DFT results

| Crystal | Symmetry | System | Method | Remark | Result |
|---|---|---|---|---|---|
| PdSe2Br2Cl4 | P-1, #2 | 6 GPa | HSE06+D3 | - | V/N 23 A^3/atom |
| Mg2HgZn3Se6 | P3m1 | - | SevenNet-l3i5 (machine-learned potential) | - | formation enthalpy -0.8 eV per atom |
| MoNiCu | P-6m2, #187 | - | EAM (force field) | without LO-TO splitting | highest optical phonon frequency at Γ 246 cm-1 |
| Zr4GaSi | I422, #97 | - | vdW-DF-cx | doubtful: it includes the strain energy of another functional's geometry | formation enthalpy -0.7 eV per atom |